Simulation summary

compound & space group & case & functional & remark & isotropic HFCC of ²⁹Si [MHz] & ²⁹Si anisotropic hyperfine parameter b (with A∥ = a + 2b) [MHz] \\
\hline
diamond cubic Si & Fd-3m & interstitial niobium (Nbᵢ), charge 0, spin 1/2, about C3v symmetry, nucleus: Si with 4 Si at 2.32 to 2.48 Å and 1 Nb at 2.46 Å, 2.46 Å from the atom with the most spin, mean of 3 alike & DFT-HSE06 & sensitive to the k-mesh; rough, as it's sensitive to the k-mesh; the isotropic part lacks core polarization & 11.7 & -0.53 \\